Calculated properties

According to MACE-MPA-0 (machine-learned potential), Ta2CN (space group P3m1) ((0001) in-plane biaxial strain of -2%) has a total energy per atom referenced to zero strain of 7.839 meV/atom and a mean in-plane stress σ∥ (positive = tensile) of -5.053 GPa.